Computed values

intermetallic Ca₄PtAu, slab cut parallel to the (101) plane, approx. thickness: 12 Å, orientation: {111} (parent cubic basis), substitution: Sr for outermost Ca / HSEsol+SOC / density of states within about 0.2 eV of the Fermi energy: 0.285 states/eV per atom
La5Cu4Zn in P4/mmm / r²SCAN+D4 / density of states within about 0.2 eV of the Fermi energy: 0.857 states/eV per atom
monoclinic titanium tantalum telluride TiTa₂Te₄ in C2/m / PBEsol / density of states within about 0.2 eV of the Fermi energy: 0.598 states/eV per atom / spin polarization near EF: 3.95 % / maximum site-projected spin moment: 0.672 Bohr magnetons
orthorhombic TiAl (titanium monoaluminide) in Pmma / r²SCAN+D3(BJ)-ATM / density of states within about 0.2 eV of the Fermi energy: 0.988 states/eV per atom
monoclinic intermetallic CaNi₂In₂ in C2/m, (010) slab, 11.9 Å thick layer / TM / density of states within about 0.2 eV of the Fermi energy: 0.719 states/eV per atom
TiNb2Mo6 in P-1, (001) surface, 15.1 Å film / HSE06 / density of states within about 0.2 eV of the Fermi energy: 0.602 states/eV per atom
TiIr5 in Cmmm, (100) surface, 7.6 Å film / r²SCAN+SOC / density of states within about 0.2 eV of the Fermi energy: 1.010 states/eV per atom
tetragonal intermetallic SrPd₂ZnAl in I4̄m2, (100) slab, 6.3 Å thick layer / HSE06 / density of states within about 0.2 eV of the Fermi energy: 0.450 states/eV per atom